Simulation summary

[PBEsol ΔSCF on r2SCAN+rVV10 geometries] uncovered (110) face of molybdenum, surface Mo atom (bonded to 10 Mo, and to C of the adsorbate; level with the adsorbate-free surface's top heavy atom; one of 2 alike) beside intact adsorbed SiPh(OMe)3, at a coverage of 0.65/nm² (remark: its lab check passed, but had no case like this): Mo 3d5/2 binding energy (referenced to the Fermi level, calibrated to one measured line) = 227.68 eV, ΔBE(Mo 3d5/2) vs. the substrate peak = -0.21 eV
[HSE06 ΔSCF on r2SCAN+rVV10 geometries] β-Si3N4 (0001) surface without adsorbates, Mo atom (bonded to 6 C, and to Si of the surface) of intact adsorbed Mo(CO)6, at a coverage of 0.67/nm² (remark: its lab check passed, but had no case like this; the surface is metastable, as it has a lower form; its calibration, in a metal, may not carry over; at best metastable, as a reacted form is lower; less sure for a transition metal in a compound): Mo 3d5/2 core-level binding energy (CLBE, from the surface's pre-adsorption vacuum level, aligned to one measured peak) = 234.35 eV
[RPBE ΔSCF on r2SCAN+rVV10 geometries] uncovered (111) face of nickel, Mo atom (in C5MoO5; bonded to 5 C and O, and to 3 Ni of the surface) of reacted Mo(CO)6 (split into C5MoO5 (on Ni) and CO (on Ni)), at a coverage of 1.20/nm² (remark: its lab check passed, but had no case like this; its calibration, in a metal, may not carry over; other products may be lower; less sure for a transition metal in a compound): Mo 3d5/2 binding energy (referenced to the Fermi level, calibrated to one measured line) = 227.65 eV